Cd4Te3Se (space group P-43m), neutral Cd vacancy, Cd-rich / r2SCAN+rVV10 / formation energy: 2.9 eV
Y2WO6 (space group #19), neutral missing yttrium atom, Wyckoff position 4a at (0.09, 0.1, 0.83), Y-rich limit / r²SCAN / formation energy: 12.7 eV
Sr6CaZr(BO3)6 (space group #148), neutral missing boron atom, B-rich / r²SCAN / formation energy: 8.6 eV
La2Fe2O3S2 (space group #139), neutral missing iron atom, Fe-rich / r²SCAN / formation energy: 0.1 eV
LaNiBN (space group #129), neutral missing boron atom, B-rich / r²SCAN / formation energy: 2.0 eV
GdTa7O19 (space group #188), neutral missing oxygen atom, Wyck. 4h, x/a = 1/3, y/b = 2/3, z/c = 0.17, O-rich chemical potentials / r²SCAN / formation energy: 4.7 eV
ScGa7N8 (space group #8), neutral missing scandium atom, Sc-rich / r²SCAN / formation energy: 9.3 eV
Tm3PbC (space group #221), neutral missing lead atom, Pb-rich / r²SCAN / formation energy: 4.4 eV